Calculated properties

1. BiCrPaO6 (P-31c): DFT-r2SCAN theoretical band gap 0.55 eV
2. ReEuBa$_{2}$O$_{6}$ (I4/m): DFT-r2SCAN theoretical band gap 0.00 eV
3. SrZn(SeO3)2 (P21/c): DFT-HSE06 theoretical band gap 5.92 eV
4. Ho$_{3}$TbLi$_{4}$Te$_{8}$ (R-3m): DFT-HSE06 (remark: 4f levels left out) theoretical band gap 1.55 eV
5. BeTl$_{2}$Br$_{4}$ (P2$_{1}$/m): DFT-HSE06 theoretical band gap 4.11 eV
6. LaP$_{6}$N$_{12}$H$_{4}$ (Aem2): DFT-HSE06 theoretical band gap 1.06 eV
7. Pb$_{8}$TlO$_{4}$Br$_{9}$ (P4/n): DFT-HSE06 theoretical band gap 3.70 eV
8. CuMnIO6 (P42nm): DFT-HSE06 theoretical band gap 1.74 eV
9. Nb$_{2}$SeS$_{3}$ (R-3m): r²SCAN+rVV10 theoretical band gap 0.00 eV
10. RbGeIO$_{6}$ (P312): DFT-HSE06 theoretical band gap 4.61 eV
11. GaGeSe$_{3}$ (P-31m): DFT-HSE06 theoretical band gap 1.30 eV
12. Al$_{2}$Y$_{2}$Ge$_{3}$ (C2/m): DFT-r2SCAN theoretical band gap 0.00 eV
13. Mg2Fe7O12 (C2/c): DFT-HSE06 theoretical band gap 1.41 eV
14. In7Ga (Fm-3m): DFT-r2SCAN theoretical band gap 0.00 eV
15. Cr2TiS4 (C2/m): DFT-HSE06 theoretical band gap 0.47 eV
16. tetragonal PtO: DFT-HSE06 theoretical band gap 1.03 eV [measured: PtO (phase not stated): band gap = 1.3 eV (anodic passive film on the metal)]
17. Hg(AsF6)Cl (C2): DFT-HSE06 theoretical band gap 3.68 eV
18. CDO-type zeolite SiO2 (Cmcm): DFT-HSE06 theoretical band gap 7.32 eV [measured: SiO2 (amorphous): band gap = 8.9 eV (approximate)]
19. BaY2Si2O7F2 (P-1): DFT-HSE06 theoretical band gap 6.93 eV
20. Cs$_{8}$I$_{3}$Br$_{5}$ (R-3m): DFT-HSE06 theoretical band gap 5.06 eV
21. TbNdBr$_{5}$ (P2$_{1}$/m): DFT-HSE06 (remark: 4f levels left out) theoretical band gap 0.89 eV
22. YGdBr$_{6}$ (C2): DFT-HSE06 theoretical band gap 4.64 eV
23. SnGaLiSe$_{4}$ (I-4): DFT-HSE06 theoretical band gap 2.63 eV
24. Bi2MgMnSe4Br2 (C2/m): DFT-HSE06 theoretical band gap 1.99 eV